Task: estimate the rev-vdW-DF2 result for the cyclo[C(CH3)(SiCl)CHCHCHCH] ring adsorbed on Si-terminated PtSi(011) (b < a < c setting) (remark: the surface itself rearranges).
Answer: shortest interfacial Si–Pt bond, adsorbate Si to surface Pt 2.46 Å, nearest-neighbour distance from adsorbate Si to surface Si 2.48 Å, shortest interfacial C–Si bond, adsorbate C to surface Si 1.95 Å, longest C–C bond in the adsorbed species 1.57 Å, C–Si bond distance in the adsorbate 2.00 Å and Si–Cl bond distance in the adsorbate 2.11 Å

Task: estimate the vdW-DF2 result for adsorbed Si2H6 on bare Pt(111) (coverage 0.94 per nm², reacted: split into 2 × SiH (on Pt) and 4 × H (on Pt), 4 Si-H and 1 Si-Si bonds opened).
Answer: closest bonding distance of adsorbate Si to surface Pt 2.31 Å